- orthorhombic Zr3PdS in Cmcm, No. 63: DFT-r2SCAN ε2^inter(0.5 eV) 64, ε2^inter(0.75 eV) 42, ε2^inter(1 eV) 31, ε2^inter(1.25 eV) 34, ε2^inter(1.5 eV) 30, ε2^inter(2 eV) 20
- tetragonal MgNb2Rh2 in P4/mbm, No. 127: DFT-r2SCAN ε2^inter(0.5 eV) 65, ε2^inter(0.75 eV) 41, ε2^inter(1 eV) 35, ε2^inter(1.25 eV) 37, ε2^inter(1.5 eV) 34, ε2^inter(2 eV) 25